Simulation summary

RhTe (P63/mmc) | r2SCAN | phonon energy below which half of the resistivity at 77 K lies 10 meV
HgP2 (R3m), conduction electrons | r2SCAN + SOC (remark: The undoped crystal's own electrons and holes change the coefficient by 10 μV/K or more up to 10¹⁸ per cm³ at 600 K and up to 10¹⁹ at 900 K, and the second set's often at heavier doping and lower temperature too. Those values hang on the gap, and on giving electrons and holes the same relaxation time. r2SCAN usually makes a gap too narrow. HSE06 gives these bands a gap of 0.66 eV) | highest power factor over relaxation time (with a coefficient of at least 100 microvolt per K, 300 K) 26 ×10¹⁰ W/(m K² s)